DFT results

With GGA-PBEsol, we obtain for antifluorite dipotassium sulfide (+2% uniaxial strain along [111]) a calculated minimum vertical band gap of 2.518 eV. With r2SCAN+SOC, we obtain for SnGe2S5Te [P1] a calculated minimum vertical band gap of 0.674 eV. Calculations on tetragonal CdZn2S2Se [I-4m2] (at 3 GPa) with HSEsol yield a calculated minimum vertical band gap of 2.425 eV. With HSE, we obtain for Ba2InPO6 [Fm-3m] (+2.25% biaxial strain in the (001) plane) a calculated minimum vertical band gap of 1.995 eV, a strain energy of 10.02 meV/atom and an average in-plane stress (σxx + σyy)/2 (tensile > 0) of 5.566 GPa. With HSE, we obtain for tetragonal ZnBeSe2 [I-42d] a calculated minimum vertical band gap of 3.608 eV. With evGW0@r2SCAN, we obtain for orthorhombic BeCd3SeTe3 [Pmm2] a calculated minimum vertical band gap of 1.918 eV. With HSE06+D3(BJ), we obtain for Bi3SbS4Br4 [P1] a calculated minimum vertical band gap of 2.349 eV. Calculations on rhombohedral Cd3Mg2Se5 [R3m] (+3.6% shear strain between [1-100] and [11-20]) with r2SCANh yield a calculated minimum vertical band gap of 1.967 eV.